Calculated properties

The reaction H* + H* → H2(g) (recombinative desorption) at two neighbouring rebonded atoms at a step's foot (Si-H and Si-H) on otherwise Cl-covered Si(001)-2×1 with rebonded SB steps (4.73 nm² cell) was studied in r2SCAN+rVV10, where its TS distance between the two H atoms that become bonded equals 0.79 Å, its transition-state interatomic distance of the Si–H bond broken in the reaction, smaller of two values equals 2.30 Å, its TS bond length of the longer of the two Si–H bonds that are cleaved equals 2.31 Å and its lower bound on the imaginary vibrational wavenumber of the transition state equals 301 1/cm.
Within r2SCAN+rVV10, the reaction Si-H* + Si2H6 → Si-SiH2(SiH3)* + H2 on Si0.5Ge0.5(100)-(2×1), with one H on each dimer atom (1.22 nm² cell) (remark: one random arrangement of the alloy; other bonds change too) is found to have a H-H separation at the saddle point (bond formed in the reaction) of 0.81 Å, a Si-Si separation at the saddle point (bond formed in the reaction) of 3.73 Å, a shorter of the two scissile silicon–hydrogen bond distances at the transition state of 2.06 Å, a silicon–hydrogen distance in the transition state for the longer of the two such bonds broken in the reaction of 2.32 Å and a lower bound on the magnitude of the imaginary vibrational frequency at the transition state of 347 1/cm.
The reaction CH3* + H* → CH2* + H2(g) (elimination from an adsorbed fragment; the group's H leaves with the other site's H) at two neighbouring top atoms (Ga-CH3 and Ga-H) on H-precovered GaN(0001), reaction site excepted (H on three top atoms in four, 1.05 nm² cell) was studied in r2SCAN+rVV10, where its TS distance between the two H atoms that become bonded equals 0.91 Å, its R(C-H) in the transition-state geometry, bond broken equals 1.58 Å, its R(Ga-H) in the transition-state geometry, bond broken equals 1.74 Å and its lower bound on the imaginary vibrational wavenumber of the transition state equals 755 1/cm.